Simulation summary

Task: estimate the r2SCAN result for monoclinic LuScTaNbO8 (P2).
Answer: directionally averaged hole effective mass (harmonic mean) 2.086 m_0

Task: estimate the PBEsol result for the (11-20) surface of CdHg2S3 (P3m1) (4.2 Å film).
Answer: ionization potential 5.63 eV

Task: estimate the PBE result for the (100) surface of CaNi2P2 (I4/mmm) (5.8 Å film).
Answer: DOS within ~0.2 eV of E_F 0.469 states/eV per atom

Q: What does PBEsol give for In_Si (next to 4 Ge) in rhombohedral Si4CGe3 (R3m) (25% In)?
A: The DOS within ~0.4 eV of E_F is 0.201 states/eV per atom.

Task: estimate the PBE result for the (11-20) facet of rhombohedral CuInSSe (R3m) (8.0 Å film).
Answer: average nearest-neighbor distance ⟨d_NN⟩ 2.369 angstrom, distance between the top and bottom atomic planes of the slab 6.473 angstrom and closest atom–atom distance 2.213 angstrom

Task: estimate the PBEsol result for an ultrathin sheet of AgBiPCl (under +1% of biaxial strain in its plane) (remark: doubtful).
Answer: EA 3.94 eV

Q: What does LDA give for a (11-20) slab of CaMg (about 7 Å thick ({110} on the underlying cubic axes))?
A: The DOS within ~0.2 eV of E_F is 1.012 states/eV per atom.

Task: estimate the PET-OMat-S+D3(BJ) (machine-learned potential) result for the (11-20) facet of rhombohedral BeZnSTe (R3m) (5.9 Å film).
Answer: surface energy per unit area 0.29 J/m^2

Task: estimate the PBEsol result for the (11-20) facet of rhombohedral CuInSe2 (R3m) (6.1 Å film).
Answer: surface energy per unit area 0.38 J/m^2

Q: What does WC give for Zn_Ag (site 3 of 4) in monoclinic AgAl (Pm) (under +1.5% of biaxial strain in the (001) plane, 6.25% Zn) (remark: doubtful: differences from other cells or methods may come from unequal k-meshes, smearings or other settings)?
A: The DOS within ~0.4 eV of E_F is 0.334 states/eV per atom.

Task: estimate the vdW-DF result for the (0 1 0) facet of orthorhombic ScNbSi2 (Pmn2_1) (13.9 Å film) (remark: doubtful: it includes the strain energy of another functional's geometry).
Answer: surface energy per unit area 1.85 J/m^2

Task: estimate the PBEsol result for Pt_Cu in L12 Au3Cu (1 in 8).
Answer: DOS within ~0.4 eV of E_F 0.308 states/eV per atom

Q: What does r2SCAN give for orthorhombic Ta3WMo2 (Amm2)?
A: The mass per unit volume is 15.14 g/cm³, the average nearest-neighbor distance ⟨d_NN⟩ is 2.728 angstrom, the a-axis lattice constant is 3.208 angstrom, the cell length b is 4.644 angstrom, the lattice parameter c is 13.53 angstrom and the average distance between W and its 8 nearest neighbours is 2.789 angstrom.

Task: estimate the HSEsol result for Sb_B (q = 0) in monoclinic In2BSbAs2 (Cm) (30-atom cell).
Answer: theoretical max. energy gap near E_F 0.820 eV and theoretical electronic gap between occupied and empty levels 0.820 eV

Q: What does MACE-MPA-0 (machine-learned potential) give for N_i (q = 0) in hexagonal Nb3CN2 (P-6m2) (24-atom cell, from the pure elements)?
A: The E_f is 1.99 eV.

Q: What does PBEsol give for hexagonal MgCdZnTe3 (P6_3mc)?
A: The formation energy is -0.50 eV/atom.